Simulation summary

0.25 ML O(hcp)/Ru(0001) in the (2×2) phase, reaction MoO2Cl2 → MoO2Cl* + Cl* at a full inhibitor layer of aniline (bound by aniline → C6H6N* + ½ H2; 4.0 per nm²), 1.76 nm² cell by optB88-vdW//r²SCAN+rVV10 (remark: not checked against measurements; from a constrained structure, not a true saddle; the inhibitors move aside, over an unknown barrier; the top may be a constrained point on the way into the layer) => ETS relative to the separated reactants 0.62 eV, activation barrier relative to the adsorbed state 1.39 eV